Computed values

According to PBEsol on HSE06 geometries, the magnesium-boron pair (MgSi–BC) in 4H-silicon carbide (4H polytype, charge -2, spin 1/2, on the quasi-cubic site of C and the quasi-cubic site of Si, about C3v symmetry, nucleus: Si with 4 C at 1.82 to 1.91 Å, 4.95 Å from the atom with the most spin, mean of 3 alike) has a Voronoi spin population of the atom of 0.006 electrons.

At the PBEsol on HSE06 geometries level, Sn on Hf's site next to interstitial O in monoclinic HfO2 (space group P21/c) (charge +1, spin 1/2, about C1 symmetry, nucleus: Hf with 8 O at 2.09 to 2.27 Å, 2.16 Å from the atom with the most spin) shows a Voronoi spin population of the atom of -0.010 electrons.

At the HSE06 level, the gallium-fluorine pair (GaHf–FO) in HfZrO₄ (HZO) (space group #7) (polar orthorhombic phase, Hf and Zr in alternate (001) planes, charge -1, spin 1/2, on the O site with 2 Hf and 1 Zr at a mean 2.11 Å, about C1 symmetry, nucleus: Zr with 7 O at 2.01 to 2.30 Å, 3.45 Å from the atom with the most spin) (remark: this charge is never the stable one) shows a Voronoi spin population of the atom of 0.010 electrons, a s contribution to the site's PAW-sphere spin magnetisation of 0.001 electrons and an integrated d spin density inside the atomic PAW sphere of 0.007 electrons.